First-principles data

We ran r2SCAN ΔSCF on HSE06 geometries on a Si atom (bonded to 1 H at 1.49 Å, 1 O at 1.62 Å and 2 Si at 2.30 to 2.32 Å; bonded to the added H; 2.6 Å into the Si from the interface) at a regular Si-Si bond with added 2 H (charge 0; 0.6 Å into the Si from the interface) in a stack of SiO<sub>2</sub>/Si(001) (model 3) (remark: atoms' shifts narrowly missed their lab check; one small model of the interface; atoms move off their sites; a lower structure may be missing; the frozen core made Si's shifts 12% too large in test molecules) and found that its Si 2p core-level shift relative to the same atom in the defect-free structure is 0.29 eV.